{"formula": "monoclinic Pb2V5O12", "sg": "P2/c, no. 13", "xc": "r2SCAN+U", "hole mass (at 5° from the normal to the bc plane) [m_e]": 5.0, "hole mass (along b) [m_e]": 9.8, "hole mass (at 5° from c) [m_e]": 14}
{"formula": "monoclinic Na3UV2S6", "sg": "C2/m, no. 12", "xc": "DFT-r2SCAN", "hole mass (along b) [m_e]": 2.5, "hole mass (normal to the bc plane) [m_e]": 2.7, "hole mass (along c) [m_e]": 6.4}
{"formula": "monoclinic Na3Y2CrO6", "sg": "C2/m, no. 12", "xc": "r2SCAN+U", "hole mass (at 15° from [10−1]) [m_e]": 4.7, "hole mass (at 16° from [101]) [m_e]": 7.8, "hole mass (along b) [m_e]": 12}
{"formula": "MgPu2Cl6", "sg": "C2/m", "xc": "r2SCAN+rVV10", "hole mass (along b) [m_e]": 3.9}